## NiBSe3 in C2/m, No. 12
hybrid DFT (HSE06) results
calculated Eg (direct): 0.60 eV
calculated energy gap including spin-orbit interaction: 0.26 eV
calculated lowest direct bandgap including spin-orbit interaction: 0.45 eV

## FeAsO4 in P3121
r2SCAN+U shifted to the HSE06 gap results
static index of refraction (electronic only): 1.76
ion-clamped dielectric constant: 3.11
index of refraction at 589 nm: 1.80
long-wavelength birefringence: 0.034
birefringence value (Δn) at λ = 589 nm: 0.039
Abbe no.: 26

## Mn3MoB4 in Pm, No. 6
DFT (r2SCAN) results
saturation magnetisation μ_0M_s: 1.17 T
spin polarization P at the Fermi energy: 11 %

## Al4GaNi in I41/amd, No. 141
DFT (r2SCAN) results
worst-axis ρ0λ: 15.8 ×10⁻¹⁶ Ω m²